Computed values

ZnTe, biaxially strained by +1.5% in the (111) plane by DSH => calculated Eg (direct) 2.237 eV [experiment: unstrained ZnTe (F-43m): band gap = 2.26 eV (298 K)]